When the F-In pair (FO–InHf) in m-HfO2 (charge +1, spin 1/2, on the O site with 3 Hf at a mean 2.08 Å, about C1 symmetry, nucleus: O with 2 Hf at 2.14 to 2.26 Å and 1 In at 2.20 Å, with the most spin) is calculated with r2SCAN on HSE06 geometries, the ¹⁷O NQCC is -11.3 MHz and the spin density integrated over the atom's Voronoi cell is 0.695 electrons.